SevenNet-0 (machine-learned potential) gives F6 Mo1 Na1 Tl2 (Fm3̄m) (remark: without LO-TO splitting) a maximum zone-center phonon frequency (no LO-TO splitting) of 482 cm^-1.